With r²SCAN with semicore states, we obtain for an O atom (bonded to 3 Ga at 1.86 to 1.94 Å) in amorphous In-Ga-Zn oxide (In:Ga:Zn = 1:4:1) (defect-free, quenched sample 8) (remark: such values missed their lab check; a learned potential made the glass) a quadrupole coupling C_Q of ¹⁷O of 5.35 MHz.
With r2SCAN, we obtain for an O atom (bonded to 3 Ga; 3.42 Å from the defect) at interstitial H (charge +1; as a hydroxyl; nearest metals Ga at 2.5 Å, Ga at 2.5 Å, Ga at 2.6 Å, Ga at 2.8 Å and Ga at 2.8 Å) in amorphous Ga2O3 (remark: not checked against measurements; a learned potential made the glass; without the cell's charged background, about 0.2 eV higher per unit of positive charge; with the core hole its sign may differ) an initial-state O 1s binding-energy shift (relative to its element's mean in the defect-free film) of -0.08 eV and an initial-state O 1s binding-energy shift (relative to the same atom without the defect) of -0.12 eV.
With transition-state theory on r²SCAN+rVV10, we obtain for the reaction As-Se + HF → As-F + H-Se of one molecule with one As-Se bond in amorphous phase of As₂Se₃ (at one 2.49 Å bond picked for a low transition state, with the attacked As bonded to 3 Se, and the leaving Se to 2 As at an angle of 90° to the bond) (remark: not checked against measurements; a learned potential made the glass; no tunnelling or back reaction) a log10 of the prefactor in s⁻¹ (including the zero-point term, 25 °C) of 14.3, a log10 of the rate constant in s⁻¹ (once the molecule is beside the bond, 400 °C) of 7.2, a log10 of the rate per bond in s⁻¹ (in equilibrium with the gas at 1 bar, 400 °C) of 2.6, a log10 of the prefactor in s⁻¹ (including the zero-point term, 400 °C) of 13.4, a log10 of the rate constant in s⁻¹ (once the molecule is beside the bond, 900 °C) of 9.5 and a log10 of the rate per bond in s⁻¹ (in equilibrium with the gas at 1 bar, 900 °C) of 4.1.
Calculations on Nb on Hf's site next to Y on Hf's site in monoclinic HfO2 [P21/c] (charge -1, spin 1/2, about C1 symmetry, nucleus: Y with 7 O at 2.17 to 2.36 Å, part of the defect, 3.3 Å from the atom with the most spin) with DD-PBE0 on HSE06 geometries (remark: hardly checked against measurements for such a metal; the isotropic part lacks core polarization) yield an isotropic ⁸⁹Y hyperfine coupling a of -1.62 MHz and an axial ⁸⁹Y hyperfine coupling b (A∥ = a + 2b) of -0.17 MHz.
Calculations on the band of the Al-O stretch of OH bonded to Al (mixed with the bend of OH bonded to Al; motion of the slab's own bonds; the higher in wavenumber of 2 such; 2 modes per cell) on AlN(0001) surface with 75% of the surface Al sites terminated by OH and 25% by H₂O (1.0 nm² cell) with r²SCAN+rVV10 (remark: the slab has an unscreened polarization field; noisy force constants) yield a harmonic wavenumber of the band's lowest mode of 788 cm-1, a harmonic wavenumber of the band's highest mode of 806 cm-1, a harmonic wavenumber (as seen by a field normal to the surface) of 791 cm-1 and a harmonic wavenumber (as seen by a field parallel to the surface) of 801 cm-1.
With B3LYP-D4/C-PCM, we obtain for the TS of H₃O⁺-assisted aqueous acid hydrolysis of the Mo–O bond in the MoO₂(OH)–OMoO₂OH cluster model of MoO₃ (3 further explicit waters, etchant at 1 mol/L, hydrolysis; at this point: Mo-O breaks) a magnitude of the imaginary frequency of 33 cm-1.
Calculations on an interstitial C atom (Cᵢ) in zinc-blende gallium arsenide [F-43m, No. 216] (charge 0, Cs but nearly C2v symmetry, local vibrational mode: the 2nd highest of 2) with HSE06 at r²SCAN's lattice (remark: the ground state's spin is unsure) yield a harmonic wavenumber (64-site cell, one k-point) of 710 cm-1.
Calculations on an In atom (bonded to 6 O; 3.74 Å from the defect) at an O vacancy (charge +2; the missing O was bonded to 2 In, 1 Ga and 1 Zn; nearest metals Zn at 2.3 Å, In at 2.5 Å, In at 2.7 Å, Ga at 2.9 Å and In at 3.1 Å) in amorphous In-Ga-Zn oxide (In:Ga:Zn = 3:1:1) with HSE06 on r²SCAN geometries (remark: such values missed their lab check, which had only other elements; a learned potential made the glass) yield a quadrupole coupling C_Q of ¹¹⁵In of 255 MHz.
Calculations on the etch step (*O)3Si(OH) + H2O(g) + H2O(g) → (*O)2Si(OH)2 + *OH + H2O(g) (H2O breaking the Si-O back bond, with a second H2O as the proton's relay) on amorphous SiO₂ with 1.4 × 10¹⁴ free OH groups/cm² (at the Si that starts bonded to O at 1.62, O at 1.64, O at 1.64 and O at 1.66 Å, whose 1.66 Å bond breaks, 1.45 nm² cell) with r²SCAN+rVV10 (remark: not checked against measurements; one patch of a glass that a learned potential made; one site of one small amorphous model; the surface is metastable, as it has a lower form) yield a co-adsorption energy of both molecules before reaction (negative if bound) of -2.00 eV, a reaction energy (from the separated reactants to the separated products) of -2.00 eV, a reaction energy (from the separated reactants to the adsorbed products, before desorption) of -2.50 eV and a desorption energy of the gaseous product of 0.50 eV.
With rev-vdW-DF2, we obtain for dissociation of adsorbed cyclo[C(CH₃)(SiI₂)CHCHCHCH] into adsorbed MeCp and adsorbed SiI₂ on Si-terminated HfSi(210), with axes b < c < a (remark: this method missed its lab check) an activation barrier from the adsorbed reactant of 0.92 eV.
Calculations on a Cl atom occupying a C lattice site (ClC) in 4H-silicon carbide (4H polytype, hexagonal (h) C site, charge -1, no free-carrier scattering, averaged over directions) with r²SCAN + T-matrix and Boltzmann transport (remark: this method missed its lab check on dopants that give free carriers; the defect's scattering is probably a little low) yield a threshold defect concentration (lowering the lattice thermal conductivity at 300 K by 10%) of 4.9e+18 cm⁻³ and a threshold defect concentration (lowering the lattice thermal conductivity at 300 K by 50%) of 1e+20 cm⁻³.
With HSE06, we obtain for Ni on Mo's site beside a vacancy of S in free-standing monolayer 2H-MoS2 (remark: not checked against measurements) a binding energy (positive if they attract) (between neutral defects) of 2.21 eV.
With ωB97M-V/SMD//B3LYP-D4, we obtain for the aqueous cleavage of the Si-O bond of Si(OH)3-OB(OH)2 (a cluster model of borosilicate glass) by H2F3⁻ (3 further explicit waters, etchant at 1 mol/L, associative path) (remark: this method missed its lab check) a Gibbs energy barrier at 25 °C (largest rise from the reactants or any minimum reached first) of 34.3 kJ/mol, a log10 of the Eyring rate per bond in s⁻¹ (25 °C, 1 mol/L of etchant) of 6.8 and a log10 of the second-order Eyring rate constant per bond in L mol⁻¹ s⁻¹ (25 °C, dilute limit) of 6.8.
Calculations on the first transition state in the aqueous cleavage of the Si-N bond of Si(NH₂)₃-NH₂ (a cluster model of silicon nitride) by acid hydrolysis with H₃O⁺ (2 further explicit waters, etchant at 1 mol/L, associative path; at this point: Si-O forms) with B3LYP-D4/C-PCM yield a Si-N distance (bond to the leaving group) of 1.698 Å, a magnitude of the imaginary frequency of 120 cm-1, a Si-O distance (forming bond) of 2.367 Å and an angle between the forming bond and the bond to the leaving group of 83 degrees.
Calculations on the reaction CH3CH2OH* → CH3CH2O* + H* on Mo(110) precovered with 3.6 PF3 per nm² (1.12 nm² cell) with harmonic transition-state theory on rev-vdW-DF2 (remark: this method missed its lab check on clean surfaces' barriers) yield a log10 of the forward rate constant in s⁻¹ (200 °C) of 11.5, a log10 of the forward rate constant in s⁻¹ (300 °C) of 11.8, a log10 of the forward rate constant in s⁻¹ (400 °C) of 12.0 and a log10 of the backward rate constant in s⁻¹ (300 °C, per site at unit coverages) of -1.0.
With HSE06 on r²SCAN geometries, we obtain for an In atom (bonded to 6 O; 3.37 Å from the defect) at two interstitial H from a split H2 (charge 0; as one H on metal and a hydroxyl; the metals nearest to either H are In at 1.9 Å, In at 2.0 Å, In at 2.5 Å, In at 2.6 Å and In at 2.7 Å) in amorphous In-Ga-Zn oxide (In:Ga:Zn = 10:1:1) (remark: such values missed their lab check, which had only other elements; a learned potential made the glass) a quadrupole coupling C_Q of ¹¹⁵In of -94 MHz.
Calculations on the gas-phase ion-pair formation e⁻ + AlH(NMe2)2 → AlH(NMe2)⁻ + NMe2⁺ (rearranged) + e⁻ with B2GP-PLYP-D3(BJ)//ωB97X-D3(BJ) (remark: not checked against measurements) yield a thermochemical threshold energy at 0 K of 8.70 eV.
With PBEsol on HSE06 geometries, we obtain for the vacancy–Ga complex (VMg–GaMg) in cubic magnesium oxide [Fm-3m, No. 225] (charge +2, spin 3/2, about C2v symmetry, nucleus: O with 6 Mg at 2.08 to 2.14 Å, 2.95 Å from the atom with the most spin, mean of 4 alike) an isotropic ¹⁷O hyperfine coupling a of -0.21 MHz, an axial ¹⁷O hyperfine coupling b (A∥ = a + 2b) of -1.67 MHz, a quadrupole coupling eQVzz/h of ¹⁷O of -0.47 MHz and a net spin on the atom (in its Voronoi cell) of 0.035 electrons.
Calculations on a Fe atom occupying a C lattice site (FeC) in cubic titanium carbide [Fm-3m, No. 225] with optB86b-vdW on r²SCAN geometries yield a magnetic moment of Fe of 0 μB.
Calculations on the reaction Rh(CH2CHCHCH2)(Cp)* → Rh(cyclo[CCHCHCHCH])(CH2CHCHCH2)* + H* on Rh(111) precovered with 7.6 CO per nm² (1.57 nm² cell) with rev-vdW-DF2 (remark: this method missed its lab check on clean surfaces' barriers; an adsorbate's ring lies on the surface, and has nearly left its metal; the barrier may be too low, as DFT didn't follow the whole path) yield an activation barrier from the adsorbed reactant of 0.76 eV.
Calculations on C on Si's site next to Te on Si's site in diamond cubic Si [Fd-3m] (charge +1, spin 1/2, about C3v symmetry, nucleus: Si with 4 Si at 2.35 to 2.36 Å, 5.51 Å from the atom with the most spin, mean of 3 alike) with DD-PBE0 on HSE06 geometries (remark: sensitive to the k-mesh; the isotropic part lacks core polarization) yield an isotropic ²⁹Si hyperfine coupling a of -10.8 MHz and an axial ²⁹Si hyperfine coupling b (A∥ = a + 2b) of -1.70 MHz.
With HSE06, we obtain for Cl on O's site next to Hf on Zr's site in monoclinic ZrO2 [P21/c] (charge 0, spin 1/2, on the O site with 3 Zr at a mean 2.09 Å, about C1 symmetry, nucleus: Cl with 1 Hf at 2.42 Å, 2 Zr at 2.44 to 2.59 Å and 3 O at 2.65 to 2.70 Å, part of the defect, 2.44 Å from the atom with the most spin) a net spin on the atom (in its Voronoi cell) of 0.014 electrons, a net p spin on the atom (in its PAW sphere) of -0.002 electrons and a net d spin on the atom (in its PAW sphere) of 0.004 electrons.
Calculations on polar orthorhombic (Pca21) HfO2 with S on 1.56% of the anion sites (stress-free, Hf32O63S cell, uniform polarization reversal with oxygen crossing the cation planes, through Pbcm) with r2SCAN (remark: not checked against measurements) yield a switching barrier of 160.0 meV per formula unit, an energy of the reversed state relative to the start, with the dopants left in place of 0.1 meV per formula unit and a spontaneous polarization (half the charge switched along c) of 66.7 μC/cm².
Calculations on an O atom (bonded to 3 In and 1 Ga; 3.00 Å from the defect) at an O vacancy with one H 3.6 Å away (charge -1; as H on metal; the missing O was bonded to 3 In and 1 Ga; the metals nearest to the vacant site are Ga at 1.3 Å, In at 1.7 Å, In at 2.6 Å, In at 2.6 Å and In at 3.7 Å) in amorphous In-Ga mixed oxide with a molar In-to-Ga ratio of 3:1 with r2SCAN (remark: not checked against measurements; a learned potential made the glass; metals trap two of the electrons, and in HSE06 such forms are almost never as stable as charge +1; without the cell's charged background, about 0.2 eV higher per unit of positive charge; with the core hole its sign may differ) yield an initial-state O 1s binding-energy shift (relative to its element's mean in the defect-free film) of 0.58 eV and an initial-state O 1s binding-energy shift (relative to the same atom without the defect) of 0.06 eV.